r²SCAN gives orthorhombic BaRu$_2$Si$_2$ (Fddd, No. 70) an elastic tensor component C$_{11}$ of 130 GPa, an elastic tensor component C$_{12}$ of 76.4 GPa, an elastic tensor component C$_{13}$ of 107 GPa, an elastic tensor component C$_{22}$ of 215 GPa, an elastic tensor component C$_{23}$ of 78.8 GPa and an elastic tensor component C$_{33}$ of 198 GPa.
r²SCAN gives tetragonal Ca$_2$In$_8$Ga (P4/mmm, No. 123) an elastic tensor component C$_{11}$ of 60.0 GPa, an elastic tensor component C$_{12}$ of 27.5 GPa, an elastic tensor component C$_{13}$ of 39.7 GPa, an elastic tensor component C$_{33}$ of 51.6 GPa, an elastic tensor component C$_{44}$ of 9.3 GPa and an elastic tensor component C$_{66}$ of 14.6 GPa.
r²SCAN gives Sc3Zr4TaN8 (R-3m) an elastic tensor component C$_{11}$ of 477 GPa, an elastic tensor component C$_{12}$ of 129 GPa, an elastic tensor component C$_{13}$ of 157 GPa, an elastic tensor component C$_{33}$ of 452 GPa, an elastic tensor component C$_{44}$ of 189 GPa and an elastic tensor component C$_{14}$ of -25.2 GPa.
r²SCAN predicts that rhombohedral Sb$_2$(PO$_4$)$_3$ (R-3, No. 148) has an elastic tensor component C$_{11}$ of 112 GPa, an elastic tensor component C$_{12}$ of 19.2 GPa, an elastic tensor component C$_{13}$ of 42.5 GPa, an elastic tensor component C$_{33}$ of 74.7 GPa, an elastic tensor component C$_{44}$ of 54.5 GPa and an elastic tensor component C$_{14}$ of -3.2 GPa.
r²SCAN+rVV10 predicts that La3Y2ScTe6 (C2/m) has an elastic tensor component C$_{46}$ of -14.7 GPa.
r²SCAN+rVV10 predicts that orthorhombic BaTeS$_3$ (Pnma, No. 62) has an elastic tensor component C$_{44}$ of 15.7 GPa, an elastic tensor component C$_{55}$ of 25.7 GPa and an elastic tensor component C$_{66}$ of 12.6 GPa.
r²SCAN predicts that tetragonal Ti$_2$Co$_2$Ir$_2$ZnGa (P-4m2, No. 115) has an elastic tensor component C$_{11}$ of 337 GPa, an elastic tensor component C$_{12}$ of 97.4 GPa, an elastic tensor component C$_{13}$ of 179 GPa, an elastic tensor component C$_{33}$ of 256 GPa, an elastic tensor component C$_{44}$ of 123 GPa and an elastic tensor component C$_{66}$ of 37.2 GPa.
r²SCAN gives monoclinic Y$_4$SiAsSe$_2$ (P2/m, No. 10) an elastic tensor component C$_{46}$ of 17.2 GPa.